c-In$_2$O$_3$, Mg$_\text{In}$-V$_\text{In}$, -1 charge state, spin-1/2, at In sites with 6 and 6 O neighbors at average distances of 2.18 and 2.19 Å respectively, near-C1 symmetry
functional: PBEsol on HSE06 geometries
integrated spin density summed over all In sites: 0.00 electrons
integrated spin density summed over all Mg sites: 0.00 electrons
integrated spin density summed over all O sites: 1.00 electrons